Calculated properties

The Al-Al pair (Al(Si)–Al(Si)) in 4H-SiC (space group P6₃mc, hexagonal) was studied in r2SCAN meta-GGA, where its binding energy ((Al(Si)–Al(Si))²⁻ from Al(Si)⁻ + Al(Si)⁻, positive means attraction) equals -0.49 eV.

The Ba vacancy (V(Ba)) in barium zinc tin oxide (BaZn₃Sn₄O₁₂) (space group Im3̄, cubic) (under the most favorable growth conditions for the defect) was studied in r2SCAN with HSE06 band edges (remark: further charges may be stable), where its formation energy (EF = Eg/2) equals 2.13 eV.